Compound & Symmetry & Case & Method & Remark & Result \\
\hline
BaCa2NP & P4/mmm & on the lattice of SrCa2NP & rSCAN & - & density of states within about 0.2 eV of the Fermi energy 0.105 states/eV per atom \\
PuPt & Cmcm & - & HLE17 & - & density of states within about 0.2 eV of the Fermi energy 1.819 states/eV per atom; average Fermi velocity 1.156 10⁵ m/s; spin polarization ratio near the Fermi energy 93.88 %; highest spin moment of any atom 5.686 μB \\
tetragonal Cr$_3$Pt$_4$ & No. 139 & cell parameters taken from Cr$_3$Rh$_4$ & r2SCAN-L & - & density of states within about 0.2 eV of the Fermi energy 1.177 states/eV per atom \\
Sr2IrO4 & I4/mmm & at 15 GPa & rev-vdW-DF2 & - & density of states within about 0.2 eV of the Fermi energy 0.467 states/eV per atom \\
monoclinic Ga$_4$Mg$_3$Pt$_2$ & No. 12 & - & DFT-PBEsol & - & density of states within about 0.2 eV of the Fermi energy 0.273 states/eV per atom \\
cubic BN$_3$Zr$_4$ & No. 221 & pressure: 8 GPa & r2SCAN+SOC & - & density of states within about 0.2 eV of the Fermi energy 0.292 states/eV per atom \\
cubic Ba$_4$Pt & No. 221 & - & r2SCAN+rVV10 & - & density of states within about 0.2 eV of the Fermi energy 0.747 states/eV per atom \\
hexagonal Co$_3$Si & No. 194 & +1.5% uniaxial strain parallel to [1$\bar{1}$00] & r2SCAN+rVV10 & - & density of states within about 0.2 eV of the Fermi energy 0.914 states/eV per atom; strain-induced change in total energy 2.792 meV/atom; uniaxial stress (tension positive) 5.870 GPa \\
cubic GeOTi$_3$ & No. 221 & - & DFT-PBEsol & - & density of states within about 0.2 eV of the Fermi energy 1.484 states/eV per atom; spin polarization ratio near the Fermi energy 7.90 %; elastic tensor component C$_{11}$ 159.9 GPa; elastic tensor component C$_{12}$ 174.2 GPa; elastic tensor component C$_{44}$ 6.73 GPa; highest spin moment of any atom 0.186 μB \\
orthorhombic Sc$_4$Se$_3$Ti & No. 65 & - & DFT-r2SCAN & not the ground state & density of states within about 0.2 eV of the Fermi energy 0.601 states/eV per atom; spin polarization ratio near the Fermi energy 6.36 %; highest spin moment of any atom 1.793 μB \\
zinc-blende iridium mononitride & - & - & DFT (LDA) & - & density of states within about 0.2 eV of the Fermi energy 0.563 states/eV per atom; average Fermi velocity 5.854 10⁵ m/s \\
orthorhombic NiPt$_5$ & No. 65 & - & DFT-PBEsol & - & density of states within about 0.2 eV of the Fermi energy 1.651 states/eV per atom; spin polarization ratio near the Fermi energy -28.15 %; highest spin moment of any atom 0.679 μB \\
ZrNi2Si2 & I4/mmm & +6.75% shear strain between [100] and [001] & DFT-PBEsol & - & density of states within about 0.2 eV of the Fermi energy 0.574 states/eV per atom; strain-induced change in total energy 19.64 meV/atom; τ$_{shear}$ 6.962 GPa \\
tetragonal Ta$_4$TiW$_5$ & No. 123 & - & DFT-PBEsol & - & density of states within about 0.2 eV of the Fermi energy 0.887 states/eV per atom \\
orthorhombic AsB$_3$In$_2$N$_4$ & No. 44 & - & TASK & - & density of states within about 0.2 eV of the Fermi energy 0.183 states/eV per atom \\
tetragonal ScYZn$_6$ & No. 123 & - & mBEEF & - & density of states within about 0.2 eV of the Fermi energy 0.746 states/eV per atom \\
Y2PdMn3Al4 & P-4m2 & - & HSE12 & - & density of states within about 0.2 eV of the Fermi energy 0.333 states/eV per atom; spin polarization ratio near the Fermi energy 28.56 %; highest spin moment of any atom 4.371 μB \\
monoclinic Se$_3$Ta$_2$ & No. 11 & +0.5% uniaxial strain parallel to [100] & DFT-r2SCAN & - & density of states within about 0.2 eV of the Fermi energy 0.397 states/eV per atom \\
CrSi2-type Al$_2$W & - & - & DFT-HSE06 & - & density of states within about 0.2 eV of the Fermi energy 0.544 states/eV per atom \\
Nb2MnIn & P4/mmm & -1.5% biaxial strain in the (001) plane, other dimensions held & WC & - & density of states within about 0.2 eV of the Fermi energy 0.758 states/eV per atom; average Fermi velocity 3.431 10⁵ m/s \\
orthorhombic CoPtNiSi3 & Pmm2 & - & MVS & - & density of states within about 0.2 eV of the Fermi energy 0.523 states/eV per atom \\
YNi2Ge2 & I4/mmm & - & vdW-DF-cx & - & density of states within about 0.2 eV of the Fermi energy 0.665 states/eV per atom \\
rhombohedral Ga$_5$Ni$_2$RhRu$_2$ & No. 166 & [0001] axis strained by +1%, remaining dimensions unchanged & rSCAN & - & density of states within about 0.2 eV of the Fermi energy 0.393 states/eV per atom \\
trigonal Hf$_3$S$_4$SeTe & No. 156 & (0001) plane strained biaxially by +0.8% & N12 & - & density of states within about 0.2 eV of the Fermi energy 0.214 states/eV per atom \\
tetragonal Ga$_6$ScY & No. 123 & - & DFT-r2SCAN & - & density of states within about 0.2 eV of the Fermi energy 0.381 states/eV per atom \\
Sc4CoPd2Zn & R-3m & - & DFT-HSE06 & - & density of states within about 0.2 eV of the Fermi energy 0.444 states/eV per atom; polycrystalline shear modulus in the Voigt-Reuss-Hill approximation 48.70 GPa; aggregate Young's modulus Y (VRH) 126.7 GPa; elastic tensor component C$_{11}$ 170.7 GPa; elastic tensor component C$_{12}$ 81.54 GPa; elastic tensor component C$_{13}$ 73.53 GPa \\
tetragonal CoGaGe & No. 129 & (001) plane strained biaxially by +1.2% & DFT (LDA) & - & density of states within about 0.2 eV of the Fermi energy 0.664 states/eV per atom \\
trigonal Pt$_3$SnZn$_2$ & No. 164 & - & DFT-HSE06 & - & density of states within about 0.2 eV of the Fermi energy 0.309 states/eV per atom \\
PdPtSi2 & P4mm & - & DFT-HSE06 & - & density of states within about 0.2 eV of the Fermi energy 0.131 states/eV per atom \\
PdZrF6 & R-3 & at 4.5 GPa & LDA (VWN) & - & density of states within about 0.2 eV of the Fermi energy 1.074 states/eV per atom \\
rhombohedral AgTi & No. 166 & - & DFT-r2SCAN & - & density of states within about 0.2 eV of the Fermi energy 1.329 states/eV per atom; average Fermi velocity 3.231 10⁵ m/s; energy relative to the P4/mmm phase 67.17 meV/atom \\
orthorhombic Hf$_4$MoTi & No. 38 & pressure: 2 GPa & DFT (LDA) & - & density of states within about 0.2 eV of the Fermi energy 1.251 states/eV per atom \\